First-principles data

We ran DFT-PBEsol on the (110) surface of CaLaIrCu (space group Amm2) (8.6 Å film) and found that its density of states N(E) averaged over approximately E_F ± 0.2 eV is 0.537 states/eV per atom.
When the (100) surface of NpOSe (space group P4/nmm) (3.8 Å film) is calculated with DFT-PBEsol (remark: doubtful), the density of states N(E) averaged over approximately E_F ± 0.2 eV is 2.242 states/eV per atom and the spin polarization around the Fermi energy is 100 %.
We ran DFT (r2SCAN) on the (101) surface of SrMg4 (space group I4/m) (12.8 Å film) and found that its density of states N(E) averaged over approximately E_F ± 0.2 eV is 0.500 states/eV per atom.
We ran vdW-DF-C09 on the (110) Al2Co3Ti5 surface (space group P4/mmm) (8.1 Å thick layer) and found that its density of states N(E) averaged over approximately E_F ± 0.2 eV is 1.112 states/eV per atom, its spin polarization around the Fermi energy is 1.96 % and its largest on-site spin moment is 0.374 μB.
We ran hybrid DFT (HSE06) on the (10-10) Cu2GaRuSc4 surface (space group R-3m) (6.6 Å thick layer) and found that its density of states N(E) averaged over approximately E_F ± 0.2 eV is 0.521 states/eV per atom.
We ran DFT (LDA) on a (111) thin film of Al2BIr6 (thickness: approx. 9 Å, indexing: ordered cell) and found that its density of states N(E) averaged over approximately E_F ± 0.2 eV is 0.897 states/eV per atom.
We ran hybrid DFT (HSE06) on the (10-10) BaCu2Mg surface (space group P63/mmc) (7.8 Å thick layer) (remark: doubtful) and found that its density of states N(E) averaged over approximately E_F ± 0.2 eV is 0.408 states/eV per atom.
When the (001) Co4Ni surface (space group Immm) (6.1 Å thick layer) is calculated with GAM, the density of states N(E) averaged over approximately E_F ± 0.2 eV is 1.203 states/eV per atom, the spin polarization around the Fermi energy is -79.24 % and the largest on-site spin moment is 1.900 μB.
We ran DFT-PBEsol on the (100) DyGe2Mn2 surface (space group I4/mmm) (3.9 Å thick layer) and found that its density of states N(E) averaged over approximately E_F ± 0.2 eV is 1.822 states/eV per atom, its spin polarization around the Fermi energy is -65.29 % and its largest on-site spin moment is 4.604 μB.
We ran DFT-PBEsol on the (100) N2SbU2 surface (space group I4/mmm) (5.7 Å thick layer) and found that its density of states N(E) averaged over approximately E_F ± 0.2 eV is 2.215 states/eV per atom, its spin polarization around the Fermi energy is 89.52 % and its largest on-site spin moment is 1.392 μB.
When Al3Ni2Ru (space group P4/mmm) is calculated with BLYP, the density of states N(E) averaged over approximately E_F ± 0.2 eV is 0.352 states/eV per atom.
We ran PBEsol+SOC on the (111) surface of L12 Pt3In (space group Pm-3m) (9.2 Å film) and found that its density of states N(E) averaged over approximately E_F ± 0.2 eV is 0.905 states/eV per atom.